First-principles data

diffusion of the Si self-interstitial along the coincidence interface of tetragonal MoSi2(110) with Ru(0001), matched at 7:19 surface cells, rotated by 4.2°, Ru strained by 1.6% and 1.3% by r2SCAN meta-GGA (remark: this method missed its lab check; an idealized interface; metastable, as the host can rebuild around the defect; the defect probably lies lower away from the interface) -> energy barrier to migration along [-111] 1.20 eV, activation energy for in-plane migration normal to [-111] 1.20 eV, lowest-direction migration energy relative to bulk 0.78 eV, migration barrier in the easiest direction minus the bulk's, plus the segregation energy -2.86 eV
WC (P-6m2), Na diffusing interstitially by RPBE on r2SCAN geometries (remark: not checked against measurements) -> activation energy for migration in the [001] direction 1.79 eV, 3D migration barrier 1.79 eV, dissolution energy of Na at the rate-limiting saddle point (reference: bulk sodium) 13.48 eV